evGW0 from r2SCAN predicts that Al3 N4 Y1 (Cm, monoclinic) has a minimum direct band gap (evGW0) of 4.84 eV.
DFT-r2SCAN predicts that Bi2 Cd1 Sr1 (I4/mmm, tetragonal) has a magnetization M of 0.0 μB/atom.
phonons alone in r2SCAN, at 300 K predicts that Ba2 Ni5 Si4 (C2/m, monoclinic) has an electron λ_mfp (300 K, r2SCAN) of 3.5 nm.
r2SCAN+rVV10 predicts that TeO2 (tellurium dioxide) (P212121, orthorhombic) has a shear modulus of 34 GPa and an E of 76 GPa. As measured, TeO2 (P41212) has a Young's modulus of 45 GPa. As measured, TeO2 (paratellurite, P41212) has a shear modulus of 20.4 GPa (298 K, isotropic average).
r2SCAN+D4 gives SbCl3F2 (antimony trichloride difluoride) (I-4, tetragonal) a magnetization M of 0.0 μB/atom.
DFT-r2SCAN predicts that O4 Sn1 Zr1 (Cmmm, orthorhombic) has an a-axis lattice thermal conductivity at 300 K (r2SCAN, phonon BTE) of 24.24 W/mK, a κ_lat,b (300 K, BTE, r2SCAN) of 25.84 W/mK, a κph ∥ c (300 K, BTE, r2SCAN) of 39.20 W/mK, a phonon mean-free-path at a normalised accumulated thermal conductivity of 0.5 at 300 K (Peierls–Boltzmann equation, r²SCAN) of 63.2 nm, an isotopically pure average lattice thermal conductivity at 300 K (r2SCAN, BTE) of 30.61 W/mK and a 4-phonon to total scattering rate ratio for heat-carrying modes (phonon BTE, r2SCAN, 300 K) of 3.7 %.
DFT-HSE06 predicts that Zn2GeS4 (I-4) has a calculated Eg (direct) of 3.10 eV, a crystal density of 3.74 g/cm^3 and an E_compound − E_competing phases of 32 meV atom⁻¹.
DFT-r2SCAN predicts that Bi4 Cd1 O9 (P2/c, monoclinic) has an average volume per atom of 15 Å3/atom.
linear response in r2SCAN predicts that Co1 Ga5 Tb1 (P4/mmm, tetragonal) has a λe-ph of 0.28.
DFT-r2SCAN predicts that the (11-20) surface of Ag6 F12 V1 (R-3, rhombohedral) has a work function of 6.2 eV.
Boltzmann equation in r2SCAN gives Ba1 O6 Te1 V1 (P-31c, trigonal) a fractional contribution of intermode tunnelling to κph at T = 300 K from the phonon Boltzmann equation in r2SCAN of 9.03 % and a mean relative phonon linewidth at 300 K (BTE, r2SCAN) of 2.47 %.
r2SCAN+rVV10 predicts that AgZnGaTe3 (P-4) has a magnetization M of 0.0 μB/atom.
DFT-r2SCAN predicts that Te5 Th1 Tl1 V1 (Pmma, orthorhombic) has an average volume per atom of 33 Å3/atom.
PBE0, of the electrons alone, at long wavelengths gives TlCl (Pm-3m) a birefringence Δn of 0.000 and a refraction index of 2.145. When TlCl (Pm-3m) is measured, the refractive index is 2.136 (n_infinity, electronic long-wavelength limit).
r2SCAN+U gives F6 Mn1 Zn1 (R-3, rhombohedral) a maximum on-site magnetic moment of 2.51 μB, a μ0M of 0.37 T and a FM stabilisation energy against the most favourable competing order of 1 meV per magnetic atom. Experimentally, F6 Mn1 Zn1 (R-3) has a saturation moment per atom of 0.359 μB (LiSbF6 type, 4.2 K, magnetization vs 1/H).
DFT-r2SCAN gives Nb1 W4 (R-3m, rhombohedral) a bulk modulus B of 289 GPa.
r2SCAN+rVV10 predicts that ThSb (Fm-3m) has a magnetization M of 0.0 μB/atom.
r2SCAN+rVV10 gives the (213) surface of Cu3SbTe4 (I-42m) a γ_surf of 0.5 J/m^2.
DFT-HSE06 predicts that C2 Mg1 O6 Sr1 (R-3, rhombohedral) has a calculated Eg of 7.1 eV.
r2SCAN+rVV10 gives the (011) surface of As1 Cs1 S4 Sb1 (P-1, triclinic) a γ_surf of 0.2 J/m^2.
r2SCAN+rVV10, for the best-conducting or the mean polarisation predicts that rock-salt protactinium nitride (remark: above a zero of ε1 at 1.41 eV that is too damped to count) has a lowest plasmon energy for the most conductive or the average polarisation of 13.95 eV.
Boltzmann equation in the hybrid HSE06 predicts that In1 Mg2 N1 (P63/mmc, hexagonal) (remark: without scattering by electrons; metallic, and in good metals electrons carry most of the heat; the lattice part leaves out scattering by electrons, so may be too high) has a charge-carrier thermal conductivity LσT at 300 K calculated with r²SCAN of 18.00 W/mK, a highest-to-lowest directional ratio of lattice thermal conductivity κl at 300 K obtained by solving the BTE with HSE06 of 4.87, a lattice thermal conductivity along the least conductive direction at 300 K (BTE, HSE06) of 2.00 W/mK and a κl,avg (HSE06, T = 300 K) of 7.2 W/mK.
DFT-r2SCAN gives S-MgCuAl2 a bulk resistivity at room temperature of 6 μΩ-cm.
DFT-HSE06 predicts that Mg2 N3 V1 (Cmc21, orthorhombic) (temperature: 300) has a κL along c at 300 K (HSE06, phonon BTE) of 36.60 W/mK.